Computed values

Within r2SCAN meta-GGA, RuPb2 [I4/mcm, No. 140] is found to have an a-axis lattice constant of 6.642 Å, a length of lattice vector c of 5.931 Å, a mass per unit volume of 13.09 g cm⁻³, a mean NN distance of 2.886 Å, a minimum distance from Ru to its nearest neighbors of 2.886 Å and a maximum distance from Ru to its first-shell neighbors of 2.966 Å.
In3GaAs4 [P3m1, No. 156] was studied in r2SCAN meta-GGA, where its lowest zone-centre optic mode frequency (negative when imaginary) equals 37.70 1/cm, its κl,avg (300 K) equals 16.09 W m-1 K-1, its κph(300 K) perpendicular to the c axis equals 16.45 W m-1 K-1, its c-axis phonon thermal conductivity κph at T = 300 K equals 15.38 W m-1 K-1 and its κl,avg (300 K, no isotope scattering) equals 16.16 W m-1 K-1. Experimentally, Ga0.25In0.75As (alloy, F-43m) has a thermal conductivity of 0.08 W/(cm K) (polycrystal, 300 K).
Within PET-OMAD-S (machine-learned potential), BaSn2Te3 [P-3m1] is found to have a compression modulus of 37 GPa.
TiMo3B4 [Pmm2] was studied in DFT (PBEsol), where its density of states within about 0.2 eV of the Fermi energy equals 0.378 states/eV per atom, its Voigt–Reuss–Hill shear modulus equals 215.1 GPa, its E_VRH equals 522.0 GPa, its Hill-averaged Poisson ratio equals 0.213, its longitudinal sound velocity vl (polycrystalline) equals 8.716 km/s and its transverse elastic wave velocity in the polycrystal equals 5.262 km/s.
Pb4ZnS5 [I4, No. 79] was studied in r2SCAN meta-GGA, where its formation energy per atom equals -0.66 eV per atom.
Within DFT (PBEsol), Rh2CoAl3 [P4/mmm, No. 123] is found to have a calculated E_gap of 0.00 eV.
Within HSE06 hybrid DFT, Mg2CuAgSb2 [P-4m2, No. 115] (remark: doubtful: it includes the strain energy of another functional's geometry) is found to have an excess enthalpy over a mechanical mixture of F-43m MgAgSb and F-43m MgCuSb of 3.554 meV atom⁻¹.
PtNO2F6 [Cmmm] (at 1 GPa) was studied in TM, where its total magnetic moment per atom equals 0.10 μ_B/atom.
Within r2SCAN meta-GGA, MoAu4 [R-3m, No. 166] is found to have a calculated E_gap of 0.00 eV.
Cd4TeSe3 [P-43m, No. 215] was studied in DFT (PBEsol), where its compression modulus equals 49 GPa.
Within vdW-DF-cx, BiTeF [P3m1, No. 156] is found to have a formation energy per atom of -1.18 eV per atom.
molybdenum dinitride (MoN2) [P-6m2, No. 187] ((0001) in-plane biaxial strain of +1.5%) was studied in DFT-LDA, where its average volume per atom equals 9.4 Å^3/atom.
Within r2SCAN meta-GGA, scheelite strontium tungstate [I41/a, No. 88] (under uniaxial strain of +0.75% in the [110] direction) is found to have an E_strained − E_unstrained of 0.256 meV atom⁻¹ and a longitudinal stress in uniaxial tension (+) or compression (−) of 0.748 GPa.
Ba3PtAu2P3 [R32, No. 155] was studied in HSE06 hybrid DFT, where its elastic tensor component C33 equals 110.6 GPa, its elastic tensor component C44 equals 29.94 GPa, its Hill-averaged Poisson ratio equals 0.277, its longitudinal sound velocity vl (polycrystalline) equals 3.814 km/s, its transverse elastic wave velocity in the polycrystal equals 2.119 km/s and its ΘD (elastic) equals 239.7 K.
SrIrZn2 [R3m] was studied in r2SCAN meta-GGA, where its lowest zone-centre optic mode frequency (negative when imaginary) equals 64.21 1/cm.
RbCrS2 [R3m] was studied in MS-PBEl, where its total magnetic moment per atom equals 0.75 μ_B/atom.
Ca2Pt3Si [R-3m, No. 166] was studied in PET-MAD-S 1.6 (machine-learned potential), where its elastic tensor component C44 equals 42.01 GPa, its Hill-averaged Poisson ratio equals 0.277, its longitudinal sound velocity vl (polycrystalline) equals 4.382 km/s, its transverse elastic wave velocity in the polycrystal equals 2.432 km/s and its ΘD (elastic) equals 308.1 K.
Within PBEsol+SOC, NbNi6Cd [P4/mmm, No. 123] is found to have a density of states within about 0.2 eV of the Fermi energy of 0.870 states/eV per atom.
Hf2SnS2Se4 [P3m1, No. 156] (under uniaxial strain of +2% in the [11-20] direction) was studied in GLLB-SC, where its calculated E_gap equals 0.92 eV.
Pd2Ni [I4/mmm, No. 139] (under uniaxial strain of +1% in the [001] direction) was studied in r2SCAN meta-GGA (remark: without LO-TO splitting), where its highest Γ-point phonon frequency equals 235 1/cm.
Within DFT (PBEsol), Hf4CuGa [I422] is found to have a density of states within about 0.2 eV of the Fermi energy of 0.959 states/eV per atom, a Voigt–Reuss–Hill shear modulus of 42.52 GPa, an E_VRH of 114.8 GPa, an elastic tensor component C11 of 190.5 GPa, an elastic tensor component C12 of 85.13 GPa and an elastic tensor component C13 of 107.4 GPa.
Within r2SCAN meta-GGA, Cd2Au3Si [R-3m, No. 166] (cell parameters taken from Cd2Ni3Si) is found to have a density of states within about 0.2 eV of the Fermi energy of 0.166 states/eV per atom.
W3Te5O [Cm, No. 8] was studied in PBE0-1/3, where its calculated direct band gap equals 2.416 eV.
Within r²SCANh, MgBeGe2P4 [I-4, No. 82] ((001) in-plane biaxial strain of -1.2%) is found to have a calculated E_gap of 1.95 eV.
Within DFT-LDA, Ge3Si5 [R3m] is found to have an average volume per atom of 20.3 Å^3/atom.
Within HSE06 hybrid DFT, tetragonal BaO2 [I4/mmm] (+4.5% shear strain between [001] and [110]) is found to have a calculated E_gap of 3.79 eV.
Within HSE06 hybrid DFT, Ga2AlN2As [P3m1, No. 156] (external pressure of 6 GPa) is found to have a calculated E_gap of 0.00 eV.
PNO2F6 [Cmmm, No. 65] (external pressure of 2 GPa) was studied in r²SCAN+D3(BJ) (remark: without LO-TO splitting), where its highest Γ-point phonon frequency equals 2461 1/cm.
Within PET-OMAD-S (machine-learned potential), TaNiGe [Pnma, No. 62] is found to have an average volume per atom of 13.8 Å^3/atom.
Within DFT (PBEsol), SrSiP [P4/nmm] (remark: without LO-TO splitting) is found to have a highest Γ-point phonon frequency of 517 1/cm.
BaSrFe2S6 [Fm-3m] was studied in WC, where its density of states within about 0.2 eV of the Fermi energy equals 0.792 states/eV per atom, its spin polarization P close to the Fermi level equals -37.06 % and its max. atomic spin moment ms equals 2.539 Bohr magnetons.
Within PET-MAD-S 1.6 (machine-learned potential), AgAlTeSe [Pm] is found to have a Voigt–Reuss–Hill shear modulus of 13.90 GPa, an E_VRH of 37.84 GPa, a maximum phonon frequency at Γ (simulation cell) of 410.7 1/cm, an excess enthalpy over a mechanical mixture of Pmn21 AgAlTe2 and Pmn21 AgAlSe2 of 12.07 meV atom⁻¹, a Hill-averaged Poisson ratio of 0.361 and a longitudinal sound velocity vl (polycrystalline) of 3.546 km/s.